First-principles data

DFT-r2SCAN gives tetragonal Sc₅NiAg₄ (space group P4/mmm, tetragonal) a compression modulus of 93 GPa. mBEEF predicts that tetragonal AgAlGeSe₄ (space group I4̄, tetragonal) has an enthalpy of formation of -0.53 eV per atom. TASK gives monoclinic Cd₂Ge₃O₈ (space group C2/m, monoclinic) (+2.4% [100] uniaxial strain) (remark: doubtful) a reciprocal of the direction-averaged inverse hole effective mass of 1.933 m0. rev-vdW-DF2 gives tetragonal tellurium(IV) bromide (TeBr₄) (space group I4₁/amd, tetragonal) a volume per atom of 33.9 Å3/atom. DFT-PBEsol predicts that Fe2Ni3Ge (space group P-3m1) (at 1.5 GPa) has a volume per atom of 11.1 Å3/atom. SevenNet-l3i5 (machine-learned potential) gives hexagonal Ba₃SrNb₂O₉ (space group P6₃/mmc, hexagonal) (+3% biaxial strain in (0001), no Poisson relaxation) a strain-induced change in total energy of 18.18 meV atom⁻¹ and an average in-plane normal stress (+ tensile, − compressive) of 5.298 GPa. r2SCAN-L predicts that monoclinic Ta₂Au (space group C2/m, monoclinic) has an electronic density of states near the Fermi level (within about 0.2 eV) of 0.814 states/eV per atom. WC predicts that D022 niobium trialuminide has an electronic density of states near the Fermi level (within about 0.2 eV) of 0.157 states/eV per atom and an average Fermi velocity of 2.942 10⁵ m/s. DFT-HSE06 gives tetragonal Mn₃CoFe₆Ni₆ (space group I4mm, tetragonal) an electronic density of states near the Fermi level (within about 0.4 eV) of 0.281 states/eV per atom, a degree of spin polarisation around E_F of -35.08 % and a largest atomic spin magnetic moment of 3.790 Bohr magnetons. r2SCAN+rVV10 predicts that Ta2MoSe2Te4 (space group P3m1) has an electronic density of states near the Fermi level (within about 0.2 eV) of 0.668 states/eV per atom. DFT (LDA) gives hexagonal Hf₃Zr₃GeSi₂ (space group P6̄2m, hexagonal) (remark: doubtful) an electronic density of states near the Fermi level (within about 0.2 eV) of 0.617 states/eV per atom. MACE-MPA-0 (machine-learned potential) gives Ti5Co6Ni (space group Immm) a compression modulus of 170 GPa. DFT-HSE06 predicts that orthorhombic NiOBr (space group Pmmn, orthorhombic) has an electronic density of states near the Fermi level (within about 0.2 eV) of 0.206 states/eV per atom, a degree of spin polarisation around E_F of 100 % and a largest atomic spin magnetic moment of 1.257 Bohr magnetons. v2-sregTM gives TaMoIr2Co4 (space group Cmmm) a magnetic moment per atom of 0.22 μB per atom. DFT-HSE06 gives tetragonal dizirconium silicide (Zr₂Si) (space group I4/mcm, tetragonal) (+0.75% [001] uniaxial strain) a calculated energy band gap of 0.00 eV. When unstrained Zr2Si (tetragonal, I4/mcm) is measured, the band gap is 0 eV (metallic, no gap). DFT-HSE06 gives chalcopyrite AgInSe2 (space group I-42d) a calculated energy band gap of 0.98 eV. Experiment gives AgInSe2 (I-42d) a band gap of 1.23 eV (approximate value).